{"formula": "Sb3O3(BO3)", "sg": "P-1", "xc": "HSE06", "static k value": 14}
{"formula": "LiMgTiNbO6", "sg": "R3", "xc": "r2SCANh", "static k value": 19}
{"formula": "lithium gallium arsenide (LiGaAs4)", "sg": "P4_1", "xc": "r2SCANh", "static k value": 10}
{"formula": "scandium aluminum nitride (ScAl2N3)", "sg": "Pmn2_1", "xc": "r2SCAN", "static k value": 14}
{"formula": "CdZn3Te4", "sg": "P-43m", "xc": "HSEsol", "static k value": 10}
{"formula": "BaZnBe2(BO3)2F2", "sg": "P-3", "xc": "HSE06", "static k value": 10}
{"formula": "V7SbO20", "sg": "P4/n", "xc": "r2SCAN+rVV10", "static k value": 51}
{"formula": "güggenite (Cu2MgO3)", "xc": "r2SCAN+U+rVV10, with HSE06's ε∞", "static k value": 11}
{"formula": "orthorhombic LaYO3", "sg": "Pnma", "experiment": "LaYO3 (Pnma): static permittivity = 29 (film, La2O3 and Y2O3 combined 1:1)", "xc": "r2SCAN", "static k value": 40}
{"formula": "lithium copper tantalum selenide (Li2CuTaSe4)", "sg": "P-42m", "xc": "HSE06", "static k value": 5}
{"formula": "Hg3CdGa2S2Cl6", "sg": "P-1", "xc": "HSEsol", "static k value": 10}
{"formula": "Na9Be3B10O21(BO3)", "sg": "R3", "xc": "r2SCAN", "static k value": 5}
{"formula": "pseudobrookite Sc2TiO5", "xc": "r2SCAN", "static k value": 21}
{"formula": "SiC3", "sg": "P63mc", "xc": "r2SCAN", "static k value": 8}
{"formula": "Sb2OSeS", "sg": "P-1", "xc": "HSE06+D3", "static k value": 37}
{"formula": "Magnéli phase Ti7O13", "xc": "r2SCAN+U, with HSE06's ε∞", "static k value": 42}
{"formula": "ZnSiO3", "sg": "Pnma", "xc": "PBE0", "static k value": 19}
{"formula": "bismuth vanadium telluride (Bi2VTe4)", "sg": "R-3m", "xc": "r2SCAN+rVV10, with PBEsol+U's ε∞", "static k value": 65}
{"formula": "ordered W0.5Mo0.5O3", "sg": "P-1", "xc": "r2SCAN", "static k value": 37}
{"formula": "BeHgSi2As4", "sg": "I-4", "xc": "HSEsol", "static k value": 13}
{"formula": "La4ScGaAl2O12", "sg": "R-3", "xc": "r2SCAN", "static k value": 30}
{"formula": "magnesium tungsten oxide (MgWO4)", "sg": "C2", "experiment": "MgWO4 (P2/c): static permittivity = 18 (298 K, eps22 component, 5-500 kHz)", "xc": "r2SCANh", "static k value": 17}
{"formula": "lithium bismuth sulfide (LiBiS2)", "sg": "P3m1", "xc": "r2SCAN", "static k value": 44}
{"formula": "zinc zirconium titanium nitride (Zn3ZrTi2N6)", "sg": "Cmc2_1", "xc": "r2SCANh", "static k value": 73}